Crystal, Case, Method, Remark, Result
a-Al2O3/a-InGa3Zn2O8 stack, "O atom (bonded to 1 Ga at 1.89 Å, 1 Zn at 1.93 Å and 1 W at 1.97 Å; bonded to the added W; 1.9 Å into the amorphous InGa3Zn2O8 from the interface) at W on Ga's site with added H (charge +3; spin moment 1 μB; 2.7 Å into the amorphous InGa3Zn2O8 from the interface) in a stack", PBEsol ΔSCF on HSE06 geometries, atoms' shifts narrowly missed their lab check; one small model of the interface; the mean of any spin-split line; includes a wider rearrangement of the stack; a lower structure may be missing, O 1s CLS vs. the same atom with the defect absent 0.75 eV
amorphous indium gallium zinc oxide with an atomic ratio of In:Ga:Zn = 2:2:1, "O atom (neighbours Ga at 1.87 Å (which has 4 O), Zn at 1.97 Å (4 O), Zn at 2.07 Å (5 O), In at 2.36 Å (6 O)), non-defective cell, melt-quench realization 7", HSE06 ΔSCF on r2SCAN geometries, not checked against measurements; a learned potential made the glass, O 1s binding energy relative to the average for oxygen in the defect-free film 0.24 eV